Calculated properties

MnFe3 (space group R-3m), +0.5% biaxial strain in the (11-20) plane by DFT-PBEsol => lattice constant c 2.412 Å, density 8.442 g/cm³, mean distance to the nearest neighbour 2.412 Å, shortest distance from Mn to its first shell of neighbours 2.412 Å, longest distance from Mn to its first shell of neighbours 2.435 Å, strain normal to the (11-20) plane -0.368 %